{"formula": "Al4PAsSb2", "sg": "P-4m2", "xc": "PET-OMat-S (machine-learned potential)", "formation energy [eV/atom]": -0.3}
{"formula": "CuAgGa4As2S4", "sg": "C222", "xc": "PET-MAD-S 1.6 (machine-learned potential)", "formation energy [eV/atom]": -0.6}
{"formula": "Al4N3P", "sg": "Pm", "xc": "r2SCAN meta-GGA", "formation energy [eV/atom]": -1.2}
{"formula": "Ta2Al3Co3", "sg": "C222", "xc": "optB86b-vdW", "remark": "doubtful: it includes the strain energy of another functional's geometry", "formation energy [eV/atom]": -0.2}
{"formula": "TaMoAuPt", "sg": "Pmmm", "xc": "SCAN+rVV10", "formation energy [eV/atom]": -0.3}
{"formula": "Ga2Al3Bi5", "sg": "I-4m2", "xc": "r2SCAN+SOC", "formation energy [eV/atom]": 0.0}
{"formula": "Ag2Zn4AlSi", "sg": "P-6m2", "xc": "DFT (PBEsol)", "formation energy [eV/atom]": 0.2}
{"formula": "YAgOS", "sg": "R-3m", "xc": "HSE06 hybrid DFT", "formation energy [eV/atom]": -2.1}